DFT results

At the LAK on r2SCAN geometries level, an O atom (bonded to 1 In, 1 Ga and 2 Zn; 2.56 Å from the defect) at an O vacancy holding one H (charge -1; as H on metal; the missing O was bonded to 3 In and 1 Ga; nearest metals Ga at 2.0 Å, Ga at 2.2 Å, In at 2.3 Å, In at 2.3 Å and In at 2.9 Å) in amorphous form of InGaZnO4 (remark: such values missed their lab check; a learned potential made the glass; metals trap two of the electrons, and in HSE06 such forms are almost never as stable as charge +1; includes a lasting rearrangement of the glass) shows an oxygen-17 quadrupolar coupling C_Q of 2.81 MHz.

At the r2SCAN + SOC level, Hf2Ge (#140) (r2SCAN-optimized geometry) shows a ballistic conductance per unit area across the (001) plane of 0.535 ×10¹⁵ S/m², a ballistic conductance per unit area across the (100) plane of 0.275 ×10¹⁵ S/m², a ballistic conductance per unit area across the (110) plane of 0.276 ×10¹⁵ S/m², a ballistic conductance per unit area across the (101) plane of 0.473 ×10¹⁵ S/m² and a ballistic conductance per unit area across the (111) plane of 0.434 ×10¹⁵ S/m².

According to ωB97M-V//ωB97X-D3(BJ), gaseous BiOF (name: fluorooxobismuth) has a ground-state 2S + 1 value of 1.

According to DFT-PBEsol, lutetium-doped wurtzite AlN (50% of cation sites) (fully relaxed Al24Lu24N48 supercell, one special quasi-random structure) (remark: not checked against measurements) has a lattice constant a of 3.446 angstrom and a lattice constant c of 5.061 angstrom.

At the DFT-r2SCAN level, a Ga atom (bonded to 4 O; 3.64 Å from the defect) at interstitial H (charge -1; as a hydroxyl; nearest metals Zn at 2.4 Å, In at 2.7 Å, Ga at 2.7 Å, Zn at 2.7 Å and In at 2.8 Å) in amorphous phase of In-Ga-Zn-O with 1:3:2 cation stoichiometry (remark: not checked against measurements; a learned potential made the glass; metals trap two of the electrons, and in HSE06 such forms are almost never as stable as charge +1; includes a lasting rearrangement of the glass; without the cell's charged background, about 0.2 eV higher per unit of positive charge; with the core hole its sign may differ) shows an initial-state chemical shift of the Ga 1s binding energy from its mean in the defect-free film of -0.30 eV and an initial-state Ga 1s core-level binding energy shift relative to the same atom in the defect-free structure of -0.21 eV.

At the ωB97M-V//ωB97X-D3(BJ) level, the gas-phase dissociative electron attachment e⁻ + TiH2Cl → TiH2⁻ + Cl (remark: not checked against measurements; a ground state's spin is unsure) shows a minimum energy thermochemically required for the reaction at 0 K of 4.11 eV.

At the r2SCAN+rVV10 level, a substrate-free TiO2 film (tetragonal rutile, P42/mnm) with (110) orientation and 4 layers of cations (clean film held at -2% biaxial lattice strain) (remark: not checked against measurements) shows an average bond distance in metal layer 1 counting inward from the surface (mean of top and bottom) of 1.899 angstrom and an average bond distance in metal layer 2 counting inward from the surface (mean of top and bottom) of 1.916 angstrom.

According to DFT-PBEsol, Mo3Al with an amorphous structure (from a melt-quench simulation) (remark: a learned potential made the glass) has a minimum Al–Al nearest-neighbour separation of 2.45 angstrom, an Al–Mo distance of closest approach of 2.45 angstrom and a minimum Mo–Mo nearest-neighbour separation of 2.31 angstrom.

At the PBE0-D3(BJ)//ωB97X-D3(BJ) level, the gas-phase dissociative electron attachment e⁻ + Ni(EtCp)2 → Ni(EtCp) + EtCp⁻ (remark: not checked against measurements) shows a minimum energy thermochemically required for the reaction at 0 K of 1.91 eV.

At the DFT-HSE06 level, a substitutional C impurity at the O site next to a substitutional F impurity at the O site in β-gallium oxide (#12) (charge 0, spin 1/2, on the O site with 3 Ga at a mean 1.91 Å and the O site with 3 Ga at a mean 1.87 Å, about C1 symmetry, nucleus: Ga with 1 C at 1.87 Å and 3 O at 1.87 to 1.90 Å, 1.87 Å from the atom with the most spin) (remark: this charge is never the stable one; the isotropic part lacks core polarization) shows a ⁶⁹Ga A-tensor eigenvalue of least magnitude of -171 MHz, a ⁶⁹Ga A-tensor eigenvalue of intermediate magnitude of -189 MHz and a gallium-69 hyperfine parameter along the principal axis of strongest coupling of -194 MHz.

At the ωB97X-D3(BJ) level, the transition state of the gas-phase reaction MoOCl4 + SiF(OSiH3)3 → Mo(OSi(OSiH3)3)Cl4F (singlet path; second reactant: a molecular model of a fluoride; surface modeled: silica) shows an abs(ν_imag) of 105 cm-1 and a Hirshfeld partial charge summed over the first reactant's atoms of 0.15 e.

At the HISS level, near-interfacial H_i defect in an a-SiO2/a-InGaZnO4 stack (host a-SiO2, depth from interface 1: 1.5 Å, bonded neighbors: 1 O at q = +1, 1 In and 1 Zn at q = -1) (remark: one site in one model; one charge is only metastable; not converged with the cell's size; its depth differs with its charge; the same calculation in HSE06 missed its lab check) shows an E(+1/-1) − EV, with EV of amorphous InGaZnO4 of 4.87 eV.

At the ωB97M-V//PBE0-D3(BJ) level, the gas-phase reaction CHI3 → CHI2 + I shows a BDE_298 of 177.5 kJ mol⁻¹, a Gibbs free energy change of the reaction at 298 K and 1 bar of 134 kJ mol⁻¹, a Gibbs free energy change of the reaction at 500 K and 1 bar of 104 kJ mol⁻¹ and a Gibbs free energy change of the reaction at 700 K and 1 bar of 73 kJ mol⁻¹.

At the r2SCAN ΔSCF on r2SCAN+rVV10 geometries level, a Cl atom (in ClMoO2; bonded to Mo; accepting an H bond from O) of the adsorbed product of the step O-H* + MoO2Cl2 → O-MoO2Cl* + HCl on HfO2(001) (monoclinic, hydroxylated, bridging OH at 7.6 nm⁻²) (areal coverage of 0.95 per square nanometer) (remark: not checked against measurements; the product may have lower forms) shows a Cl 2p3/2 CLS vs. Mo-bonded Cl in gas-phase MoO2Cl2 of -2.87 eV, a ΔBE_initial(Cl 2p3/2) vs. Cl bonded to Mo in MoO2Cl2(g) of -1.57 eV and a final-state component ΔE_final of the Cl 2p3/2 shift from Cl bonded to Mo in MoO2Cl2 gas of -1.30 eV.

According to DFT-HSE06, Ru4Al3B2 (#123) (r2SCAN-optimized geometry) has a ballistic conductance per unit area across the (001) plane of 0.325 ×10¹⁵ S/m², a ballistic conductance per unit area across the (100) plane of 0.238 ×10¹⁵ S/m², a ballistic conductance per unit area across the (110) plane of 0.236 ×10¹⁵ S/m², a ballistic conductance per unit area across the (101) plane of 0.319 ×10¹⁵ S/m² and a ballistic conductance per unit area across the (111) plane of 0.313 ×10¹⁵ S/m².

At the LAK ΔSCF on r2SCAN geometries level, the nearest metal to an H on metal at an O vacancy holding one H (charge -1; with two electrons trapped on metals) in amorphous phase of In-Ga-Zn-O with 10:1:1 cation stoichiometry (remark: not checked against measurements; a learned potential made the glass; most sites may ionize in a larger cell; some sites include a lasting rearrangement of the glass; most sites are probably less stable than at charge +1) shows an In 3d binding energy shift scatter (1σ, 7 sites where the selected atom is In) of 0.13 eV.